Mo3Pt12Al [P4/mmm] by PET-OMat-S (machine-learned potential) -> volume 15.5 Å³/atom
Rb2LaReN4 [I-4], pressurized to 0.5 GPa by r²SCAN -> volume 21.2 Å³/atom